First-principles data

Au-Tl-Bi compound Au₃Tl₂Bi (space group P6̄m2) by GGA-PBE -> heat of formation 0.05 eV/atom
La2AgPaO6 (space group P63/mmc) by r²SCAN -> heat of formation -3.34 eV/atom
WMoSe₂S₂ (space group P6̄m2) by HSE06+D3 -> heat of formation -0.79 eV/atom
Tc2BeB2 (space group P4/mbm) by r²SCAN -> heat of formation -0.54 eV/atom
calcium magnesium tantalum oxide (CaMgTa₂O₆) (space group R3) by r²SCAN -> heat of formation -2.89 eV/atom
Ti3Mo2Ga3H (space group C2/m) by r²SCAN -> heat of formation -0.34 eV/atom
spinel Y₂ZnSe₄ by r²SCAN+rVV10 -> heat of formation -1.75 eV/atom
Si₃P₅ (space group Pm3̄m) by GGA-PBEsol -> heat of formation -0.06 eV/atom
scandium nickel silicide (ScNi₂Si₃) (space group I4/mmm) by r²SCAN -> heat of formation -0.68 eV/atom
LiTe₂Cl₃ (space group C2/m) by r²SCAN+D4 -> heat of formation -0.95 eV/atom
Sc-Fe-Pd compound Sc₂FePd (space group Fm3̄m) by r²SCAN -> heat of formation -0.38 eV/atom
Os-Ir-Al compound OsIr₃Al₄ (space group Im3̄m) by r²SCAN -> heat of formation -0.95 eV/atom
Lu₂(NO₂)Cl₅ (space group P1) by rev-vdW-DF2 -> heat of formation -1.92 eV/atom
AgICl₂ (space group C2/m) by r²SCAN+D4 -> heat of formation -0.43 eV/atom
Ca-Mg-Cd compound Ca₂MgCd₃ (space group P6₃/mmc) by r²SCAN -> heat of formation -0.33 eV/atom
lanthanum platinum silicide (LaPtSi₃) (space group I4mm) by r²SCAN -> heat of formation -0.88 eV/atom
scandium magnesium hydride (Sc₂MgH₂) (space group I4/mmm) by r²SCAN -> heat of formation -0.48 eV/atom
orthorhombic cesium lead chloride (space group Pnma) by r²SCAN+rVV10 -> heat of formation -1.83 eV/atom
sodium scandium titanium oxide (NaScTi₂O₆) (space group Pm) by r²SCAN -> heat of formation -3.27 eV/atom
Ir-Be compound IrBe₃ (space group P6₃/mmc) by r²SCAN -> heat of formation -0.45 eV/atom
PbSnS2 (space group R-3m) by r²SCAN -> heat of formation -0.53 eV/atom
ZrTc3 (space group Fm-3m) by GGA-PBEsol -> heat of formation -0.05 eV/atom
Cs₂PbCl₂F₂ (space group I4/mmm) by r²SCAN+rVV10 -> heat of formation -2.42 eV/atom
cesium potassium phosphide (CsKP₃) (space group Fmmm) by r²SCAN -> heat of formation -0.59 eV/atom
CsAuSe2 (space group P4/mbm) by r²SCAN+rVV10 -> heat of formation -0.71 eV/atom
iridium gallium germanide (Ir₄GaGe₃) (space group Pm) by r²SCAN -> heat of formation -0.32 eV/atom
CaB₂C₄ (space group Amm2) by HSE06 -> heat of formation -0.28 eV/atom
Y-Mo-Pb compound Y₂Mo₃Pb₄ (space group Immm) by r²SCAN -> heat of formation -0.12 eV/atom
TaZn2 (space group Fd-3m) by r²SCAN -> heat of formation -0.16 eV/atom
LiH₂SI (space group Pmma) by r²SCAN+D4 -> heat of formation -0.65 eV/atom
FeAuSe2 (space group I-42d) by r²SCAN -> heat of formation -0.18 eV/atom
tin niobium sulfide (SnNbS₂) (space group R3̄m) by GGA-PBE -> heat of formation -0.79 eV/atom